{"compound": "amorphous SiO2 with 4.1 OH per nm²", "system": "band of the rock of CH3 bonded to N (the lower in wavenumber of 2 such; one mode per cell) at the reacting site after the step (O)2Hf(NEtMe)2* + H2O → (O)2Hf(NEtMe)(OH)* + HNEtMe (earlier: Hf(NEtMe)4 binds at O-H and loses NEtMe as HNEtMe, then the grafted group loses NEtMe as HNEtMe to another O-H), 1.5 nm² cell", "method": "DFT-PBEsol", "remark": "not checked against measurements; one small patch, and a learned potential made the glass; the product may have lower forms", "infrared intensity (per cell, field normal to the surface) [km/mol]": 1.9}